## LaRhAs in I41md, #109, -1.5% (001) biaxial strain
DFT-r2SCAN results
strain perpendicular to the (001) plane: 1.774 %

## Ti2Rh in I4/mmm, #139, -1.2% (001) biaxial strain
DFT-r2SCAN results
strain perpendicular to the (001) plane: 1.203 %

## Zr2N in I41/amd, +3% biaxial strain in the (001) plane
DFT-r2SCAN results
strain perpendicular to the (001) plane: -2.298 %

## NaLi3B2F10 in C2/m, #12, -0.5% (001) biaxial strain
DFT-HSE06 results
strain perpendicular to the (001) plane: 0.333 %

## Ti2Ru3Al in P4/mmm, #123, +2.4% (001) biaxial strain
DFT-r2SCAN results
strain perpendicular to the (001) plane: -1.396 %

## BeCdSe2 in P-4m2, +0.5% biaxial strain in the (001) plane
DFT-r2SCAN results
strain perpendicular to the (001) plane: -0.518 %

## GaAl2P2Sb in I-4m2, +2% biaxial strain in the (001) plane
DFT-r2SCAN results
strain perpendicular to the (001) plane: -1.863 %

## ordered Cs1.5Rb0.5Te in P-4m2, #115, +1.5% (001) biaxial strain
DFT-r2SCAN results
strain perpendicular to the (001) plane: -1.354 %

## Cu2HgSnTe4 in I-42m, +0.75% biaxial strain in the (001) plane
DFT-r2SCAN results
strain perpendicular to the (001) plane: -0.910 %

## SrLi2SiTe4 in I-42m, #121, +1.6% (001) biaxial strain
DFT-HSE06 results
strain perpendicular to the (001) plane: -1.750 %

## ScMnAsO in P4/nmm, #129, -0.5% (001) biaxial strain
DFT-r2SCAN results
strain perpendicular to the (001) plane: 0.413 %

## ordered Hf0.5Zr0.5O2 in I-4m2, #119, +0.75% (001) biaxial strain
DFT-r2SCAN results
strain perpendicular to the (001) plane: -0.912 %

## In2SnS in I-42d, #122, +0.75% (001) biaxial strain
DFT-r2SCAN results
strain perpendicular to the (001) plane: -0.867 %

## ordered Mg0.5Zn0.5O in P-4m2, #115, -1.5% (001) biaxial strain
DFT-r2SCAN results
strain perpendicular to the (001) plane: 2.120 %

## La2FeAlO6 in I4/m, +3% biaxial strain in the (001) plane
DFT-HSE06 results
remark: not the ground state
strain perpendicular to the (001) plane: -2.082 %

## Cs2MoOF5 in I4mm, #107, -3.6% (001) biaxial strain
DFT-HSE06 results
strain perpendicular to the (001) plane: 3.896 %